First-principles data

aqueous cleavage of the Si-N bond of SiH-NH at a corner of the cage Si4(NH)6, whose other corners bear H (a cluster model of silicon nitride) by acid hydrolysis with H3O⁺, extra explicit waters: 3, etchant: 1 M, mechanism: associative
functional: r2SCAN-D4/SMD//B3LYP-D4
remark: this method missed its lab check; a structure keeps a stray imaginary mode
Gibbs free energy of the second intermediate (adduct) relative to the separated reactants at 25 °C: -29.9 kJ/mol